Calculated properties

a-Ga-Zn-O (cation ratio Ga:Zn = 5:1), Ga atom (bonded to 4 O; 3.67 Å from the defect) at interstitial H (charge -1; as a hydroxyl; nearest metals Ga at 2.4 Å, Ga at 2.5 Å, Ga at 2.5 Å, Ga at 2.7 Å and Ga at 2.9 Å)
functional: HSE06 on r2SCAN geometries
remark: such values missed their lab check; a learned potential made the glass; metals trap two of the electrons; includes a lasting rearrangement of the glass
C_Q(⁷¹Ga): 13.2 MHz

(111)-oriented CoSi₂ with a bare surface ending in the atomic planes Si, Co, Si, Ru atom (in O3Ru; bonded to 3 O, and to Si and 2 Co of the surface) of reacted RuO4 (split into O3Ru (on Co and Si) and O (on Co and Si)), adsorbate coverage of 0.91 per nm²
functional: PBEsol ΔSCF on r2SCAN+rVV10 geometries
remark: its lab check passed, but had no case like this; its calibration, in a metal, may not carry over; other products may be lower; less sure for a transition metal in a compound
Ru 3d5/2 binding energy (referenced to the Fermi level, calibrated to one measured line): 279.91 eV

gas-phase ligand-exchange reaction RuH₃(O)F + SiH₄ → RuH₄(O) + SiH₃F
functional: transition-state theory with Eckart tunneling on PW6B95-D3(BJ)//ωB97X-D3(BJ)
remark: not checked against measurements; a species has a lower, rearranged form
log10 k_HPL at 100 °C (k in cm³/molecule/s): -15.0
log10 k_HPL at 200 °C (k in cm³/molecule/s): -14.7
log10 k_HPL at 300 °C (k in cm³/molecule/s): -14.4
log10 k_HPL at 400 °C (k in cm³/molecule/s): -14.2

gaseous SiHI, name: iodosilylene
functional: G0W0@ωB97X-D3(BJ)//ωB97X-D3(BJ)
remark: not checked against measurements
binding energy of occupied level 5 counted down from the HOMO, degenerate levels counted once: 21.5 eV

clean Pt(111), N atom (in FN; bonded to F, and to Pt of the surface) of reacted NF3 (split into FN (on Pt) and 2 × F (on Pt)), adsorbate coverage of 0.94 per nm²
functional: RPBE ΔSCF on r2SCAN+rVV10 geometries
remark: not checked against measurements; other products may be lower
EB(N 1s) + Φ(adsorbate-free surface) − EB(N 1s of N bonded to 3 F in gas-phase NF₃): -10.11 eV

reaction Al(CH3CH(CH2)CH3)2(Me-amd)* → Al(CH3CH(CH2)CH3)(Me-amd)* + CH3CH(CH2)CH3* on Al/Cu-terminated θ-CuAl2(101), Me-amd: N,N'-dimethylacetamidinate
functional: rev-vdW-DF2
remark: this method puts whole depositions too far uphill
reaction energy with each species adsorbed separately: -0.27 eV

cyclo[CH(SiCl₃)CHCHCHCH]* → cyclo[CH(SiCl₂)CHCHCHCH]* + Cl* on Si/Ti-terminated Ti₅Si₃(0001)
functional: rev-vdW-DF2
remark: this method missed its lab check; the program warned about an electronic state
forward barrier Ea,fwd, referenced to the adsorbed reactant: 0.49 eV
transition-state energy referenced to the vapor-phase reactant: -1.81 eV

vacant Ge site near the interface between a SiO₂ layer and the underlying Si₀.₅Ge₀.₅(001) held at the in-plane lattice constant of Si, depth in Si₀.₅Ge₀.₅ = 6.4 Å relative to interface 1, first-shell neighbours 2×Ge, 2×Si
functional: HSE06 hybrid DFT
remark: one site in one model; a nearby site is lower; a lower state of another sort isn't counted; this method missed its lab check
thermodynamic charge-state transition energy (-1/-2) measured from the valence band top of amorphous SiO₂: 4.47 eV
depth of the (-1/-2) defect level below the conduction band edge of amorphous SiO₂: 3.00 eV

reaction Rh(EtCp)(CO)2* + O* → Rh(cyclo[C(CHCH3)CHCHCHCH])(CO)2* + OH* on Rh(111) precovered with 7.6 O per nm², slab cell with a surface area of 1.57 nm²
functional: r2SCAN+rVV10//rev-vdW-DF2
remark: the same calculation in rev-vdW-DF2 missed its lab check on clean surfaces' barriers; the layer rearranges into a higher form than its reference, and a lower one may exist; the layer has a lower arrangement that the search missed; the search may have missed a lower arrangement of the layer; the slab's lower magnetic state isn't used
reaction barrier referenced to the separately adsorbed reactants: 0.76 eV

4H-silicon carbide, H on the C site (H(C)), 4H polytype, H displaced from the quasi-cubic C site, q = -1, defect density 1e20 cm^-3, without phonon-carrier scattering
functional: HSE06 (partly with r2SCAN force constants) + T-matrix and Boltzmann transport
remark: the same calculation in r2SCAN missed its lab check on dopants that give free carriers; the defect's scattering is probably a little low; from a small supercell, whose images affect the defect strongly; rough, as an atom is too loosely held to be harmonic
average inverse relaxation time for phonon-defect scattering at 2 THz (force-constant change ΔK only): 430 ns⁻¹
average inverse relaxation time for phonon-defect scattering at 3 THz (force-constant change ΔK only): 57 ns⁻¹
average inverse relaxation time for phonon-defect scattering at 4 THz (force-constant change ΔK only): 54 ns⁻¹
average inverse relaxation time for phonon-defect scattering at 6 THz (force-constant change ΔK only): 180 ns⁻¹
average inverse relaxation time for phonon-defect scattering at 8 THz (force-constant change ΔK only): 120 ns⁻¹
average inverse relaxation time for phonon-defect scattering at 12 THz (force-constant change ΔK only): 130 ns⁻¹

β-Si₃N₄(0001) surface with 6.0 OH and 6.0 NH groups per nm², C atom (in C16H40N4Ta, which has no bond to the surface; bonded to 2 H, N and C; one of 6 alike) of reacted Ta(NtBu)(NEt2)3 (turned into C16H40N4Ta (with H from the slab, with no bond to the surface)), adsorbate coverage of 0.67 per nm²
functional: PBEsol ΔSCF on r2SCAN+rVV10 geometries
remark: its lab check passed, but had no case like this; the surface is metastable, as it has a lower form; other products may be lower
binding energy Eb of the carbon 1s level with respect to the vacuum level of the surface without adsorbates (calibrated to one measured line): 291.60 eV

bare (0001) surface of α-quartz SiO₂, capped by siloxane (Si–O–Si) bridges, etch step (*O)SiF3 + Cl2(g) → *OCl + SiClF3(g) (Cl2 breaking the last Si-O back bond; once the site has reacted with 3 HF), A_cell = 1.44 nm²
functional: r2SCAN+rVV10
remark: one edge is a state of the slab's back
slab LUMO energy vs. vacuum after reaction, with any gas-phase product removed: -3.67 eV